First-principles data

compound, symmetry, case, method, remark, result, measured
U2Ni2In, "P4/mbm, No. 127", -, HSE06, doubtful: it includes the strain energy of another functional's geometry, formation energy from the elements -0.39 eV/atom, -
Mg4AgGa5, "P4/mmm, No. 123", -, r2SCAN+SOC, doubtful: it includes the strain energy of another functional's geometry, formation energy from the elements -0.09 eV/atom, -
CaInAlS4, "Cmcm, No. 63", "neutral calcium antisite on the indium site (Ca_In), 28-atom cell, from the pure elements", r²SCAN, -, formation energy E_f -1.33 eV, -
At2Br, C2, -, rVV10, -, lowest zone-centre optic mode frequency (negative when imaginary) 16.66 cm-1, -
Fe12Co3Ni, "Pm-3m, No. 221", -, r²SCAN, -, volume per atom 11.5 A^3/atom, -
Y2VO5, "C2/c, No. 15", -, GGA-PBEsol, -, maximum site-projected spin moment 0.694 μB, -
TiIr2, "C2/m, No. 12", "platinum-on-iridium substitution (Pt_Ir) (next to 7 Ir and 5 Ti), 1 in 24", HSE03, -, density of states N(E) averaged over approximately EF ± 0.4 eV 0.415 states/eV per atom, -
Gd2O3, Ia-3, -, HSE06, -, computed widest band gap in the vicinity of the Fermi level 5.070 eV; computed energy separation between the highest filled and lowest empty states 5.070 eV; maximum site-projected spin moment 6.931 μB, band gap = 5.3 eV (approximate)
TiNb2Ge2, "P4/mbm, No. 127", -, vdW-DF3-opt2, -, density of states N(E) averaged over approximately EF ± 0.2 eV 0.358 states/eV per atom, -
CaCO3-IIIb, -, -, HISS, -, computed electronic band gap 8.00 eV, -
Mn3Co7Pt2, Pm, "Fe substituting for Co (site 2 of 4), 1 in 14", MACE-MPA-0 (machine-learned potential), -, substitution energy E_sub -0.04 eV, -
ZrPt2Si2, P4/nmm, "(100) surface, 7.8 Å film", r²SCAN, -, specific surface energy 1.77 J/m2, -
Ba3Zn4Ga2, "C2/m, No. 12", -, MACE-MPA-0 (machine-learned potential), -, G_Hill 12.65 GPa; Young's modulus (Voigt–Reuss–Hill average) 32.65 GPa; Poisson's ratio from the Hill-averaged bulk and shear moduli 0.291, -
Ga3AlAs2Sb2, "Cm, No. 8", "(0 1 0) surface, 8.4 Å film", r²SCAN, -, specific surface energy 0.57 J/m2, -
NbSn2S6, "C2/m, No. 12", "sheet, 1 layer", r2SCAN+D3(BJ), -, density of states N(E) averaged over approximately EF ± 0.2 eV 0.200 states/eV per atom, -
ScAlO3 perovskite, "Pnma, No. 62", "iron-on-aluminum substitution (Fe_Al), 1 in 8", GGA-PBEsol, -, substitution energy E_sub 5.23 eV, -
ScZr2Co, Pnma, "(100) surface, 9.2 Å film", r2SCAN+rVV10, doubtful: it includes the strain energy of another functional's geometry, specific surface energy 2.04 J/m2, -
Rb6Ag3Cr3Se2Cl16, "P1, No. 1", far pair, GGA-PBEsol, -, total spin moment ms of the cell 7 μB; maximum site-projected spin moment 2.778 μB; pair binding energy (negative = bound) -0.142 eV, -
Sc3GeTe2, "Fddd, No. 70", "(0 1 0) surface, 8.5 Å film", r²SCAN, -, specific surface energy 0.59 J/m2, -
Pd5BiSe2, "I4/mmm, No. 139", "sheet, 2 layers", r2SCAN-L, -, work function φ 4.70 eV, -
InAl3Sb3As, P1, -, r²SCAN, doubtful, average electron effective mass 0.19 m_0, -
SnPtS4, "P-3m1, No. 164", "neutral hydrogen at an interstitial site (H_i), 36-atom cell", r2SCAN+D3(BJ), doubtful, total spin moment ms of the cell 0.118 μB; maximum site-projected spin moment 0.016 μB, -
LaCr2P2, "I4/mmm, No. 139", "(1 0 1) surface, 7.1 Å film", r²SCAN, -, density of states N(E) averaged over approximately EF ± 0.2 eV 0.568 states/eV per atom; spin polarization near the Fermi level -21.22 %; maximum site-projected spin moment 3.448 μB, -
Y2PdGa, "Fm-3m, No. 225", -, LDA, -, formation energy from the elements -0.73 eV/atom, -
ScHfAu4, -, "(010) film, about 9 Å thick ({100} on the underlying tetragonal axes), with Ag for the outermost Au", GGA-PBEsol, -, density of states N(E) averaged over approximately EF ± 0.2 eV 0.488 states/eV per atom, -
FrCdI3, "C2/m, No. 12", -, PET-MAD-S 1.6 (machine-learned potential), -, K0 8 GPa, -
HfTiAuCu, "P4mm, No. 99", -, LDA, -, density of states N(E) averaged over approximately EF ± 0.4 eV 0.565 states/eV per atom, -
La6As2P3S, "C2/m, No. 12", "neutral arsenic antisite on the phosphorus site (As_P) (site 2 of 2), 36-atom cell", r²SCAN, -, density of states N(E) averaged over approximately EF ± 0.4 eV 0.220 states/eV per atom, -
Nb2Si, "I4/mcm, No. 140", "(1 0 0) surface, 6.1 Å film", r²SCAN, -, density of states N(E) averaged over approximately EF ± 0.2 eV 1.460 states/eV per atom, -
KCaBiI6, "P312, No. 149", "(11-20) surface, 15.8 Å film", r²SCAN, -, computed minimum direct energy gap 2.371 eV, -
SrCaZn2Sn2, "P3m1, No. 156", "(11-20) surface, 9.3 Å film", GGA-PBEsol, -, work function φ 3.44 eV, -
Cu4MnTe4, "I-42m, No. 121", "bismuth-on-tellurium substitution (Bi_Te), 1 in 16", HSE06, -, total spin moment ms of the cell 13.94 μB; maximum site-projected spin moment 4.256 μB, -